First-principles data

Crystal  Space group  Case  Method  Remark  Result
Ba<sub>2</sub>SbTaO<sub>6</sub>  P4/mmm, tetragonal  under 8 GPa pressure  DFT (PBE)  doubtful  density of states within about 0.2 eV of the Fermi level 0.132 states/eV per atom
Fe<sub>3</sub>Co<sub>3</sub>Ni<sub>2</sub>  Pmmm, orthorhombic  -  DFT (PBEsol)  -  volume 10.7 Å³/atom
Sn<sub>3</sub>GeO<sub>8</sub>  P3m1, trigonal  -  DFT (PBE)  -  density 2.826 g/cm³; mean distance to the nearest neighbour 1.846 Å; lattice constant a 6.122 Å; lattice constant c 10.08 Å; mean distance from the Ge site to its 4 nearest neighbours 1.752 Å
Mg<sub>2</sub>ZnN<sub>2</sub>  I4/mmm, tetragonal  -  DFT (PBE)  doubtful: it includes the strain energy of another functional's geometry  formation energy -0.46 eV/atom